DFT results

Within DFT (PBEsol), an Er substitutional on Sn in Ti2Sn (#194) (with 16.7% erbium) is found to have a lattice constant a of 4.688 Å, a lattice constant c of 5.656 Å, a mean distance from the doped site to its 11 nearest neighbours of 2.950 Å and a change in volume per atom of 1.383 %. Sn substituting for In in Sc3InN4 (I4/mmm) (1 in 4) was studied in r2SCAN meta-GGA, where its lattice constant a equals 4.547 Å, its lattice constant c equals 9.088 Å, its mean distance from the doped site to its 6 nearest neighbours equals 2.243 Å and its change in volume per atom equals -0.408 %. Within r2SCAN meta-GGA, Na2AgPO4 (I-42m) is found to have a lattice constant a of 4.866 Å and a lattice constant c of 9.144 Å. Within r2SCAN meta-GGA, TaMn2Ga (#123) (remark: doubtful: the run may have ended in a false, metastable or unconverged electronic or spin state) is found to have a lattice constant a of 4.053 Å and a lattice constant c of 3.341 Å. Within r2SCAN meta-GGA, Ca2La4As3N2 (#139) is found to have a lattice constant a of 4.866 Å and a lattice constant c of 24.14 Å. An Ag substitutional on Ni (site 1 of 2) in CaNi4O8 (#166) (1 out of 8) was studied in DFT (PBEsol), where its lattice constant a equals 5.729 Å, its lattice constant c equals 16.64 Å, its mean distance from the doped site to its 6 nearest neighbours equals 2.116 Å and its change in volume per atom equals 4.550 %. A vanadium substitutional on U in Cs2UO4 (#139) (1 out of 5) was studied in DFT (PBEsol), where its lattice constant a equals 4.483 Å, its lattice constant c equals 14.38 Å, its mean distance from the doped site to its 2 nearest neighbours equals 1.688 Å and its change in volume per atom equals 1.985 %. Within r2SCAN meta-GGA, CdZn2O3 (#69) is found to have a lattice constant a of 4.494 Å, a lattice constant b of 4.492 Å, a lattice constant c of 13.17 Å, a density of 7.273 g/cm³, a mean distance to the nearest neighbour of 2.105 Å and a mean distance from Cd to its 6 nearest neighbours of 2.266 Å. Within r2SCAN meta-GGA, BaAu3Ge (#107) is found to have a lattice constant a of 4.810 Å, a lattice constant c of 10.14 Å, a density of 11.33 g/cm³, a mean distance to the nearest neighbour of 2.739 Å and a shortest distance between two atoms of 2.549 Å. Within r2SCAN meta-GGA, an In substitutional on vanadium in zircon-type LuVO4 (1 out of 6) is found to have a lattice constant a of 7.034 Å, a lattice constant c of 6.372 Å, a mean distance from the doped site to its 4 nearest neighbours of 1.986 Å and a change in volume per atom of 3.042 %. Within r2SCAN+D3(BJ), MgSnZn2O4 (#25) (remark: doubtful: a label or description may not fit the structure that was computed) is found to have a lattice constant a of 3.385 Å, a lattice constant b of 7.031 Å and a lattice constant c of 4.585 Å. Within DFT (PBEsol), SnSi4Ge4C (#1) (remark: doubtful: the k-mesh, or the interpolation on it, may be too coarse) is found to have a lattice constant a of 3.786 Å and a lattice constant b of 5.411 Å.